Computed values

compound & case & theory & absolute HOMO level on the vacuum scale, atom side [eV] & energy of the lowest unoccupied state referenced to the atom-side vacuum level [eV] \\
\hline
one Cs atom on a substrate-free GaS single layer with an isolated S vacancy in the uppermost S plane & adsorbed state reached from the upper face, periodic substrate layer of 63 atoms & HSE06+rVV10 on r2SCAN+rVV10 geometries & -3.87 & -2.99 \\
one Nb atom on free-standing monolayer 1T-SnS2 with two S vacancies, one in each face and as close as they can be & where it lands, in a periodic sheet of 46 atoms & HSE06+rVV10 on r2SCAN+rVV10 geometries & -6.10 & -4.78 \\
one Ca atom on suspended single-layer 1H-WS$_2$ with a vacancy cluster of one W plus its six nearest-neighbour S atoms & adsorption configuration, supercell of 74 atoms excluding the adatom & r2SCAN+rVV10 & -5.30 & -5.07 \\
one In atom on free-standing pristine monolayer h-BN, at 4% biaxial tension & where it lands, in a periodic sheet of 72 atoms & HSE06+rVV10 on r2SCAN+rVV10 geometries & -3.14 & -2.21 \\
Re single atom on free-standing 1H-phase MoS$_2$ monolayer with one Nb dopant occupying one Mo site & adsorption configuration, supercell of 81 atoms excluding the adatom & r2SCAN+rVV10 & -5.20 & -4.53 \\
one Zr atom on a free-standing trigonal-prismatic (1H) MoTe$_2$ monolayer lacking one Te atom in the upper face and the Te atom directly beneath it & adsorption configuration, supercell of 61 atoms excluding the adatom & r2SCAN+rVV10 & -4.68 & -3.83 \\
one Zr atom on a free-standing octahedral (1T) ZrS$_2$ monolayer missing one S atom from its upper face & adsorbed state reached from the upper face, periodic substrate layer of 47 atoms & HSE06+rVV10 on r2SCAN+rVV10 geometries & -5.07 & -4.45 \\
one Sc atom on suspended single-layer 1H-WS$_2$ with a pair of neighbouring V_S in the upper face & adsorbed state reached from the upper face, periodic substrate layer of 79 atoms & r2SCAN+rVV10 & -5.01 & -4.30 \\
Zr adatom on a free-standing 1T-SnS$_2$ monolayer with a nearest-neighbour S divacancy across the layer, one vacancy in the top and one in the bottom face & adsorption configuration, supercell of 46 atoms excluding the adatom & HSE06+rVV10 on r2SCAN+rVV10 geometries & -6.27 & -4.65 \\